Crystal & Symmetry & System & Method & Remark & Result \\
\hline
MoP (1 1 0) & No. 109 & 4.5 Å film & HSE06 hybrid DFT & doubtful: it includes the strain energy of another functional's geometry & E_surf 2.22 J/m2 \\
Pt4Cu5 (0 0 1) & No. 139 & 7.6 Å film & r2SCAN meta-GGA & - & DOS within ~0.2 eV of EF 0.884 states/eV per atom \\
Sc2IrAg (1 1 0) & No. 225 & 9.3 Å film & HSE06 hybrid DFT & doubtful: it includes the strain energy of another functional's geometry & E_surf 1.36 J/m2 \\
BiSb3S6 & No. 11 & - & DFT (PBEsol) & - & a-axis lattice constant 11.30 Å; cell parameter along the b axis 3.867 Å; lattice parameter c 11.40 Å; density 5.243 g/cm^3; mean nearest-neighbor separation 2.581 Å; ∠(a, c) of the conventional cell 102.8 ° \\
In5Al2P7 & No. 1 & Zn_In center (site 2 of 5), 1 in 10 & r2SCAN+D3(BJ)-ATM & - & energy of substitution 0.86 eV \\
CeIr2Sn2 & P4/nmm & (100) surface, 8.8 Å film & TASK & doubtful & electron work function 3.90 eV \\
BaNiGe & No. 62 & - & r2SCAN meta-GGA & - & DOS within ~0.4 eV of EF 0.571 states/eV per atom \\
Nb3W2Mo2 (10-11) & No. 166 & 3.8 Å film & HISS & - & theoretical energy gap 0.00 eV \\
Al6PAs5 & No. 21 & V_Al^{0} center (next to 4 As), 48-atom cell & PBEsol+SOC & doubtful: the moment doesn't fit the electron count, so bands are partly filled on this k-mesh & net spin magnetic moment per cell 2.637 Bohr magnetons; maximum atom-resolved spin moment 0.232 Bohr magnetons; largest absolute orbital contribution to an atom's magnetic moment 0.002 Bohr magnetons \\
SrCaCuGe2Si & No. 69 & Ti_Ca center, 1 in 4 & DFT (PBEsol) & doubtful: two programs disagree under PBEsol & net spin magnetic moment per cell 0.883 Bohr magnetons; maximum atom-resolved spin moment 0.710 Bohr magnetons \\
PtPd2Ni5 & Pmm2 & neutral Ni vacancy (site 5 of 5), 32-atom cell, from the pure elements & DFT (PBEsol) & - & formation energy E_f 1.40 eV \\
RbAgO2 & No. 15 & - & HSE06 hybrid DFT & - & E_form -0.53 eV/atom \\